Formula & Case & Functional & Remark & Magnitude of z relative to the sheet midplane [angstrom] \\
\hline
one Mn atom on free-standing graphene with a divacancy & where it lands & r2SCAN+rVV10 & this method missed its lab check & 0.60 \\